Compound, Symmetry, Case, Functional, Remark, Result
AuAs, I4/mmm, -, PET-MAD-S 1.6 (machine-learned potential), -, formation energy from the elements 0.13 eV atom⁻¹
Si4GeSn3, P2, +1.2% uniaxial strain along [001], DFT-HSE06, doubtful, calculated direct band gap 0.249 eV